crystal; symmetry; functional; result
IrRh3Th2Si4; #115; HSE06; calculated band gap 0.0 eV
C22H27CoO6Ti; #1; r2SCAN+rVV10; formation energy -0.3 eV per atom